First-principles data

Calculations on rock salt Ga0.75Sc0.25N with B on 4.17% of the cation sites (stress-free, one quasi-random Ga34Sc12B2N48 cell) with r²SCAN+rVV10 (remark: not checked against measurements) yield a lattice constant a of 4.300 Å.